Calculated properties

Stillinger-Weber (force field) gives ordered Hg0.5Zn0.5Se (#156) ([11-20], [1-100] shear strain component = +4.5%) (remark: without LO-TO splitting) a highest Γ-point phonon frequency of 318 cm-1.

PBEsol gives ordered Sn2.25Si0.75O4 (#21) ((001)-plane biaxial strain: +1.5%) an atomic volume of 15 Å³ per atom.

PBE gives ordered SnS0.5Se0.5 (#25) a cell parameter a of 4.194 Å, a unit-cell parameter b of 5.961 Å, a unit-cell edge length c of 4.291 Å, a volumetric mass density of 5.394 g/cm³, an average nearest-neighbor distance of 2.854 Å and a smallest first-neighbour distance of tin of 2.777 Å.

revTPSS predicts that ordered CaZr0.5Ti0.5O3 (#160) (remark: doubtful: it includes the strain energy of another functional's geometry) has a relative total energy (P4/mmm phase taken as zero) of -35.18 meV/atom.